First-principles data

N-decorated O vacancy near the interface of amorphous HfO2 on amorphous SiO2, 1.5 Å into the amorphous SiO2 from interface 1 by HSE06 (remark: one site in one model; this method missed its lab check) → 14N isotropic hyperfine interaction at the main spin-bearing atom, charge state 0 27.7 MHz
substitutional nitrogen (N_O) with additional hydrogen near the a-Al2O3/a-InGa3Zn2O8 heterointerface, 0.2 Å into the amorphous InGa3Zn2O8 from interface 1 by HSE06 (remark: one site in one model; the passivant doesn't stay bonded at the defect; its depth differs with its charge; this method missed its lab check) → 14N isotropic hyperfine interaction at the main spin-bearing atom, charge state +1 28.5 MHz
V_O + 2F defect close to the interface of SiO2 on the polar faces of Al0.25Ga0.75N, 1.0 Å into the amorphous SiO2 from interface 1, the metal face, (0001), of Al0.25Ga0.75N against SiO2 by HSE06 (remark: one site in one model; this method missed its lab check) → 14N isotropic hyperfine interaction at the main spin-bearing atom, charge state +1 32.9 MHz
vacancy on the Ga site near the interface of SiO2 on both polar surfaces of GaN, 6.0 Å into the GaN from interface 1, the Ga face, (0001), of GaN against SiO2, at a site bonded to 4 N by HSE06 (remark: one site in one model; the defect moves or rebonds away from this site; this method missed its lab check) → 14N isotropic hyperfine interaction at the main spin-bearing atom, charge state +4 62.6 MHz
O vacancy with added N near the interface of Al2O3 on cation-terminated In0.5Ga0.5As(001), 0.1 Å into the In0.5Ga0.5As from interface 1, the upper cation-terminated (001) face of In0.5Ga0.5As against Al2O3 by HSE06 (remark: one site in one model; this method missed its lab check) → 14N isotropic hyperfine interaction at the main spin-bearing atom, charge state 0 27.9 MHz
nitrogen on the oxygen site near the interface of a-SiO2 on a-InGaZnO4, 1.3 Å into the amorphous InGaZnO4 from interface 1, at a site bonded to 1 Ga + 2 In by HSE06 (remark: one site in one model; this method missed its lab check) → 14N isotropic hyperfine interaction at the main spin-bearing atom, charge state +2 42.4 MHz
N-decorated V_O near the interface between Al2O3 and Al0.25Ga0.75N(0001), 0.8 Å into the amorphous Al2O3 from interface 1, the Ga face, (0001), of Al0.25Ga0.75N against Al2O3 by HSE06 (remark: one site in one model; this method missed its lab check) → 14N isotropic hyperfine interaction at the main spin-bearing atom, charge state 0 23.5 MHz
nitrogen on the oxygen site near the interface of a-Al2O3 on a-InGaZn4O7, 0.3 Å into the amorphous Al2O3 from interface 1, at a site bonded to 1 Al + 1 Ga + 2 Zn by HSE06 (remark: one site in one model; this method missed its lab check) → 14N isotropic hyperfine interaction at the main spin-bearing atom, charge state 0 22.5 MHz
N-decorated O vacancy near the interface of amorphous HfO2 on amorphous In2O3, 2.0 Å into the amorphous HfO2 from interface 1 by HSE06 (remark: one site in one model; this method missed its lab check) → 14N isotropic hyperfine interaction at the main spin-bearing atom, charge state +2 22.4 MHz
an Al vacancy near the interface of pseudomorphic Al0.5Ga0.5N on GaN(0001), 4.1 Å into the Al0.5Ga0.5N from interface 1, the Ga face, (0001), of GaN against Al0.5Ga0.5N, at a site bonded to 4 N by HSE06 (remark: one site in one model; the defect moves or rebonds away from this site; this method missed its lab check) → 14N isotropic hyperfine interaction at the main spin-bearing atom, charge state +4 30.4 MHz
V_O + N near the interface of amorphous Al2O3 on single-layer MoS2, 1.5 Å into the amorphous Al2O3 from interface 1 by HSE06+D3(BJ) (remark: one site in one model; the defect moves or rebonds away from this site; its depth differs with its charge; this method missed its lab check) → 14N isotropic hyperfine interaction at the main spin-bearing atom, charge state +2 25.1 MHz
N-decorated O vacancy near the interface of amorphous La2O3 on amorphous HfO2, 0.5 Å into the amorphous HfO2 from interface 1 by HSE06 (remark: one site in one model; this method missed its lab check) → 14N isotropic hyperfine interaction at the main spin-bearing atom, charge state 0 20.2 MHz
Ga on Si's site near the interface of Si3N4 on the polar faces of Al0.25Ga0.75N, 4.0 Å into the amorphous Si3N4 from interface 1, the metal face, (0001), of Al0.25Ga0.75N against Si3N4, at a site bonded to 4 N by HSE06 (remark: one site in one model; this method missed its lab check) → 14N isotropic hyperfine interaction at the main spin-bearing atom, charge state 0 25.2 MHz
nitrogen on the oxygen site near the interface of a-HfO2 on a-InGaZn4O7, 4.0 Å into the amorphous InGaZn4O7 from interface 2, at a site bonded to 1 Ga + 2 Zn by HSE06 (remark: one site in one model; this method missed its lab check) → 14N isotropic hyperfine interaction at the main spin-bearing atom, charge state +4 54.8 MHz
an O vacancy with added N near the interface of amorphous HfO2 on amorphous InGa3Zn2O8, 0.2 Å into the amorphous HfO2 from interface 1 by HSE06 (remark: one site in one model; this method missed its lab check) → 14N isotropic hyperfine interaction at the main spin-bearing atom, charge state +4 31.5 MHz
three-N-backbonded Ga dangling bond plus CH3 near the interface between Si3N4 and the polar faces of GaN, 0.6 Å into the GaN from interface 1, the Ga face, (0001), of GaN against Si3N4 by HSE06 (remark: one site in one model; its depth differs with its charge; this method missed its lab check) → 14N isotropic hyperfine interaction at the main spin-bearing atom, charge state +1 25.9 MHz